First-principles data

Calculations on C5Si3Ti2 (No. 160) (+2.4% biaxial strain in (0001), no Poisson relaxation) with r2SCAN yield a mean distance to the nearest neighbour of 1.944 Å, a shortest distance from C to its first shell of neighbours of 1.871 Å and a longest distance from C to its first shell of neighbours of 2.107 Å.